Simulation summary

Er2Ni21B6 (Fm-3m, no. 225) by GGA-PBE → unit cell dimension a 10.64 Å; vs measured: a = 10.64 Å (298 K)
CaH2 (Fm-3m, no. 225), at p = 4.5 GPa by AM05 → minimum optical phonon frequency ω_min at the Γ point (imaginary modes negative) 771.4 cm-1
L11 NiCu (R-3m, no. 166) by GGA-PBEsol → avg. Fermi velocity vF 3.532 10⁵ m/s, largest single-site spin moment (m_max) 0.094 μB
NaBiTe2 (R3m, no. 160) by PET-OMat-S (machine-learned potential) (remark: doubtful: it relaxed to a cell whose proportions differ from the given one's by over 8%) → E_f -0.38 eV per atom
HfSiC2 (R3m, no. 160), biaxial ε∥ = +2.25%, (0001) plane by GGA-PBE → calculated band-gap energy 1.33 eV
Ti4C3N (Pm-3m, no. 221) by RPBE → E_f -1.06 eV per atom
InGaTe2 (P63mc) by PBE+D3(BJ) → GH 14.83 GPa, isotropic Young's modulus in the Voigt–Reuss–Hill (VRH) scheme 37.00 GPa, C11 59.34 GPa, C12 17.34 GPa, C13 10.18 GPa, C33 35.10 GPa
SnCSi2Te8 (P3m1, no. 156) by PBE+D3(BJ) → E_f 0.73 eV per atom
Li3Ge (Fm-3m, no. 225) by MACE-MPA-0 (machine-learned potential) → V/N 15.1 Å^3/atom
InLi3O2 (R-3m, no. 166) by SevenNet-0 (machine-learned potential) (remark: doubtful: it relaxed to a cell whose proportions differ from the given one's by over 8%) → E_f -1.25 eV per atom
Mg2LaTaO6 (R-3) by MS2 (remark: doubtful) → electron effective mass m* 1.45 m_e
TiW (Cmmm), -0.8% biaxial strain in the (010) plane by TPSS → calculated band-gap energy 0.00 eV
CaCu2O2 (I4_1/amd, no. 141), +2% biaxial (001) strain at constant perpendicular cell length by GGA-PBE → mean nearest-neighbour distance 1.950 Å, minimum first-shell coordination distance d_min of Cu 1.865 Å, largest Cu–ligand distance in the first coordination shell 1.865 Å
LiScAs2O7 (C2, no. 5), under uniaxial strain of -2.4% in the [100] direction by GGA-PBE (remark: doubtful) → hole effective mass mh* harmonically averaged over directions 1.786 m_e
Hf3Se5Te, sheet by HSE06@PBE → calculated Eg (direct) 2.182 eV
Co2NiCu2 (R3m, no. 160), -1.5% biaxial (0001) strain at constant perpendicular cell length by GGA-PBEsol → calculated band-gap energy 0.00 eV
IrV3O6 (R3m, no. 160), biaxial ε∥ = +3%, (0001) plane by PET-OMAD-S (machine-learned potential) → total energy per atom referenced to zero strain 26.52 meV atom⁻¹, average in-plane stress (tensile positive) 7.660 GPa
Mg3SSe2 (Imm2, no. 44) by LDA → calculated band-gap energy 2.44 eV
Ga10P8SbAs (Pm, no. 6) by PET-MAD-S 1.6+D3(BJ) (machine-learned potential) → V/N 20.9 Å^3/atom
ReMoO6 (P4mm, no. 99), under uniaxial strain of +2% in the [100] direction by r²SCAN → density of states within about 0.2 eV of the Fermi energy 0.167 states/eV per atom
Ga2AlPAs2 (Pm), +1% biaxial strain in the (001) plane by HSE06@PBE → calculated Eg (direct) 1.886 eV
In6SbBi5 (Pmm2, no. 25) by GGA-PBE → unit cell dimension a 4.978 Å, b lattice parameter 14.93 Å, c-axis lattice parameter 4.986 Å, ρ 8.318 g/cm3, mean nearest-neighbour distance 3.127 Å, minimum first-shell coordination distance d_min of In 3.074 Å
Pb6S5Se (P-3m1, no. 164), biaxial ε∥ = +2.4%, (0001) plane by PET-OMat-S (machine-learned potential) → total energy per atom referenced to zero strain 6.396 meV atom⁻¹, average in-plane stress (tensile positive) 1.582 GPa
LiScCr2O4 (Pmmm, no. 47) by GGA-PBE → net spin moment 0.00 μB/atom